formula & symmetry & case & method & remark & result \\
\hline
GaAs & - & vacancy–tin defect pair (V_As–Sn_Ga), N↑ − N↓ equivalent to 0 μB at q = +2 and 1 μB at q = +1 & HISS & one charge is never the lowest (negative U); the carrier changes its orbital on the way; such barriers missed their lab check, and real ones can be far lower & ΔEb for e⁻ capture (Marcus), initial charge state +2 0.06 eV; hole capture barrier Eb (classical, CCD, initial charge state q = +1) 0.62 eV; Marcus-theory energy barrier to hole capture, initial charge +1 0.16 eV \\
diamond cubic Si & Fd-3m & Pt on Si's site next to interstitial F, net spin 0 μB at charge +1 and 1 μB at charge 0, in a metastable form at charge 0 & hybrid DFT (HSE06) & it has rearranged away from the named sites; such barriers missed their lab check, and real ones can be far lower & ΔEb for e⁻ capture (Marcus), initial charge state +1 0.11 eV; Marcus-theory energy barrier to hole capture, initial charge 0 1.88 eV \\
4H-SiC & P63mc & vacancy–boron defect pair (V_Si–B_C), hk configuration, Si(h) and C(k) sites, total magnetic moment 2 μ_B for q = -1 and 1 μ_B for q = -2 & HISS & the same atoms are lower as another defect; such barriers missed their lab check, and real ones can be far lower & ΔEb for e⁻ capture (Marcus), initial charge state -1 0.15 eV \\
GaN & - & calcium–boron defect pair (Ca_Ga–B_Ga), N↑ − N↓ equivalent to 1 μB at q = 0 and 0 μB at q = -1 & DFT (r2SCAN) & from an extrapolated curve; such barriers missed their lab check, and real ones can be far lower & ΔEb for e⁻ capture (Marcus), initial charge state 0 0.68 eV; hole capture barrier Eb (classical, CCD, initial charge state q = -1) 0.00 eV; Marcus-theory energy barrier to hole capture, initial charge -1 0.00 eV \\
rutile TiO2 & P42/mnm & cobalt substituting for titanium, N↑ − N↓ equivalent to 2 μB at q = +1 and 1 μB at q = 0 & DFT (r2SCAN) & one charge is never the lowest (negative U); the same atoms are lower as another defect; one charge would lose its carrier to a band; depends on the cell's size; from an extrapolated curve; such barriers missed their lab check, and real ones can be far lower & ΔEb for e⁻ capture (Marcus), initial charge state +1 1.08 eV \\
AlN & - & titanium substituting for aluminum, N↑ − N↓ equivalent to 0 μB at q = +1 and 1 μB at q = 0 & DFT (r2SCAN) & such barriers missed their lab check, and real ones can be far lower & ΔEb for e⁻ capture (Marcus), initial charge state +1 0.24 eV; hole capture barrier Eb (classical, CCD, initial charge state q = 0) 2.10 eV; Marcus-theory energy barrier to hole capture, initial charge 0 1.87 eV \\
MgO & - & lead substituting for magnesium, N↑ − N↓ equivalent to 0 μB at q = +2 and 1 μB at q = +1 & DD-r2SCAN & such barriers missed their lab check, and real ones can be far lower & ΔEb for e⁻ capture (Marcus), initial charge state +2 1.35 eV; hole capture barrier Eb (classical, CCD, initial charge state q = +1) 1.35 eV; Marcus-theory energy barrier to hole capture, initial charge +1 1.01 eV \\
β-Ga2O3 & C2/m & S on O's site next to a vacancy of O, on the O site with 3 Ga neighbours at a mean 1.91 Å and the O site with 4 Ga neighbours at a mean 2.01 Å, net spin 1 μB at charge +3 and 0 μB at charge +2 & hybrid DFT (HSE06) & one charge is never the lowest (negative U); the same atoms are lower as another defect; the pair isn't bound at some charges; such barriers missed their lab check, and real ones can be far lower & ΔEb for e⁻ capture (Marcus), initial charge state +3 1.37 eV \\